First-principles data

At the DFT (r2SCAN) level, Sm3Sb5O12 in I-43m shows a Sm RMS displacement per axis at 0 K of 0.033 Å, a Sb RMS displacement per axis at 0 K of 0.035 Å and an O RMS displacement per axis at 0 K of 0.059 Å.